[DFT-LDA] Os4CeP12 (space group Im-3), silicon substituting for phosphorus (Si_P), 1 of 24 replaced: a = 8.043 angstrom, average bond length at the dopant site (4 nearest neighbors) = 2.367 angstrom, lattice volume change on a per-atom basis = 0.302 %
[DFT (PBEsol)] TaNb3V2C6 (space group C2/m): a = 10.18 angstrom, b lattice parameter = 3.084 angstrom, unit-cell edge length c = 8.701 angstrom